Computed values

At the r2SCAN level, CoPb on amorphous SiO2 (remark: a learned potential made the glass) shows an EWF of 3.942 eV, a vacuum work function of the electrode cleaved from the insulator of 3.901 eV and a work of adhesion W_ad for rigid separation of 0.056 J m⁻².

According to r2SCAN, the BeMn–a-SiO2 interface (remark: a learned potential made the glass) has an EWF of 3.980 eV and a vacuum work function of the electrode cleaved from the insulator of 4.230 eV.

At the r2SCAN level, BiGa on amorphous ZrO2 (remark: a learned potential made the glass; this method failed a lab check: effective work function on HfO₂) shows an EWF of 3.961 eV.

According to r2SCAN, crystalline HfW on amorphous ZrO2 with 2 O/nm² between them (remark: a learned potential made the glass; this method failed its lab check) has an EWF of 3.792 eV.

According to r2SCAN, the crystalline Hf3Pb–a-ZrO2 interface (remark: a learned potential made the glass; this method failed its lab check) has an EWF of 3.520 eV.

According to r2SCAN, the largely disordered TlZr–a-Al2O3 interface, with 4.5 interfacial O atoms per nm² (remark: a learned potential made the glass; this method failed its lab check) has an EWF of 3.699 eV.

According to r2SCAN, AuCo on amorphous SiO2 (remark: a learned potential made the glass) has an EWF of 4.801 eV, a vacuum work function of the electrode cleaved from the insulator of 4.938 eV and a work of adhesion W_ad for rigid separation of 0.181 J m⁻².

At the r2SCAN level, the Ir3Ta–a-HfO2 interface (remark: a learned potential made the glass; this method failed a lab check: effective work function on HfO₂) shows an EWF of 4.394 eV.

According to r2SCAN, largely disordered AlPt on amorphous Al2O3 with 4.5 O/nm² between them (remark: a learned potential made the glass; this method failed its lab check) has an EWF of 4.664 eV.

According to r2SCAN, the ScSn–a-HfSiO4 interface (remark: a learned potential made the glass; this method failed a lab check: effective work function on HfO₂) has an EWF of 3.765 eV.

According to r2SCAN, Os3Mg on amorphous Al2O3 (remark: a learned potential made the glass; this method failed a lab check: effective work function on HfO₂) has an EWF of 3.507 eV.

At the r2SCAN level, the SbW–a-SiO2 interface (remark: a learned potential made the glass) shows an EWF of 4.399 eV, a vacuum work function of the electrode cleaved from the insulator of 4.413 eV and a work of adhesion W_ad for rigid separation of 0.029 J m⁻².